We ran WC on a nanosheet of CdI₂ (+1% in-plane biaxial strain) and found that its calculated smallest direct gap is 2.622 eV.